{"formula": "ScSb3Se4Te2", "sg": "Pm", "case": "sheet, 2 layers", "xc": "r²SCAN+D3(BJ)", "theoretical direct band gap [eV]": 0.382}
{"formula": "L12 TiAl₃", "sg": "Pm-3m", "case": "In on the Ti site, site fraction 1/8", "xc": "PBEsol", "density of states N(E) averaged over approximately EF ± 0.4 eV [states/eV per atom]": 0.546}
{"formula": "SrTiP₂O₈", "sg": "C2/c", "case": "Cl on the O site (site 4 of 4), x_Cl = 3.12%", "xc": "EV93", "total magnetic moment per cell [Bohr magnetons]": 1.002, "maximum local spin moment [Bohr magnetons]": 0.459}
{"formula": "211 MAX phase Nb₂AlC", "case": "Be on the Al site, site fraction 1/8", "xc": "r²SCAN+SOC", "substitution energy [eV]": 1.37}